First-principles data

ωB97M-V//ωB97X-D3(BJ) run on gas-phase conversion of SiHI₂CH₃ to SiHI₃ via protonolysis by HI with release of CH₄ (remark: this method missed its lab check on activation energies) finished: activation enthalpy at 298 K (from separated reactants, singlet path) = 189.9 kJ/mol
ωB97M-V//ωB97X-D3(BJ) run on gas-phase abstraction Ta((CH3)3CN)(N(CH3)2)3 + OH → Ta(CH3C(CH2)(CH3)N)(N(CH3)2)3 + H2O (remark: this method missed its lab check on activation energies) finished: activation enthalpy at 298 K (from separated reactants, doublet path) = -10.2 kJ/mol
r²SCAN-D4//ωB97X-D3(BJ) run on metathesis reaction RhCl₃ + SiH(CH₃)₃ → RhHCl₂ + SiCl(CH₃)₃ in the gas phase (remark: not checked against measurements; a ground state's spin is unsure) finished: activation enthalpy at 298 K (from separated reactants, triplet path) = -103.6 kJ/mol
CCSD(T)//ωB97X-D3(BJ) run on gas-phase conversion of ReCl₅ to Re(SiH₃)Cl₄ via silylation by SiH₄ with release of HCl (remark: not checked against measurements; strong spin-orbit coupling is left out; its basis overbinds saddles with such heavy atoms, so the barrier is probably too low) finished: activation enthalpy at 298 K (from separated reactants, triplet path) = 90.8 kJ/mol